- amorphous Sb20Se60Te20: r2SCAN+rVV10 (remark: a learned potential made the glass) density 5.223 g/cm³, Young's modulus 19.2 GPa, mean bond length 2.625 Å, formation energy -0.0400 eV/atom
- amorphous Si48Te52: r2SCAN with HSE06's shift (remark: a learned potential made the glass; this method failed a lab check: Tauc gap, between like materials) calculated Tauc gap 1.12 eV